With LDA, we obtain for cubic zirconium oxide [Fm3̄m, no. 225] a ρ_calc of 6.417 g/cc, a mean distance to the closest neighbouring atom of 2.180 Å, a lattice parameter along the a axis of 5.034 Å and an average Zr-site bond length (8 nearest neighbors) of 2.180 Å. When it is measured, the density is 5.9 g/cm³ (cubic, stabilised with CaO) and a = 5.117 Å (cubic fluorite).
With r2SCAN, we obtain for ZrTiSi2 [Pmn21] (-4.5% uniaxial strain along [010]) a strain energy of 20.37 meV/atom and a σ (uniaxial, tension positive) of -8.730 GPa.
Calculations on AlGa₃B₂N₆ [Amm2, no. 38] with HSE06@PBE yield a calculated energy band gap of 3.30 eV.
Calculations on Cs₂HF [R3̄m, no. 166] (-1.2% [0001] uniaxial strain) with PBE yield an average transverse strain of 0.353 %.
Calculations on Ge5Se4Te [C2/m] with PET-OMat-S (machine-learned potential) yield a modulus of rigidity (Hill average) of 31.41 GPa, an E_VRH of 77.25 GPa, a Voigt-Reuss-Hill Poisson ratio ν_VRH of 0.230, a v_L (polycrystal) of 3.977 km s⁻¹, a polycrystalline shear wave velocity of 2.356 km s⁻¹ and a Debye characteristic temperature from elastic data of 270.6 K.
With PET-OMAD-S+D3(BJ) (machine-learned potential), we obtain for TaBiC₂ [P6₃mc, no. 186] (remark: doubtful: it relaxed to a cell whose proportions differ from the given one's by over 8%) a minimum optical phonon frequency ω_min at the Γ point (imaginary modes negative) of -32.01 cm-1.
Calculations on GeBi₂Sb₂Te₇ [P3̄m1, no. 164] (-3.6% equibiaxial strain in (0001), other strain components zero) with LDA yield a strain energy of 30.50 meV/atom and a ⟨σ_∥⟩ (tension positive) of -4.770 GPa.
Calculations on SnAg [P4/mmm, no. 123] with PBE+D3(BJ) yield a density of states N(E) averaged over approximately E_F ± 0.2 eV of 0.374 states/eV per atom and an average Fermi velocity of 11.72 10⁵ m/s.